First-principles data

| formula | symmetry | method | principal component of the electric field gradient at the lanthanum site [×10²¹ V/m²] | quadrupole asymmetry parameter for lanthanum | unsigned quadrupole coupling constant (QCC) of La [MHz] | highest ν_NQR(La) [MHz] | principal component of the electric field gradient at the cobalt site [×10²¹ V/m²] | quadrupole asymmetry parameter for cobalt |
|---|---|---|---|---|---|---|---|---|
| La2Mg2Co | P4/mmm | r2SCAN | 13.5 | 0.86 | 67.2 | 13.3 | -12.1 | 0.00 |